{"compound": "bare Mo(110) surface", "system": "GaCl3 adsorbed on a full inhibitor layer of (dimethylamino)trimethylsilane (bound by SiMe3(NMe2) → SiC5H14N* + ½ H2; 2.0 per nm²), 1.54 nm² supercell", "method": "optB88-vdW//r2SCAN+rVV10", "remark": "not checked against measurements", "adsorption energy of the intact molecule, negative when bound [eV]": -2.07}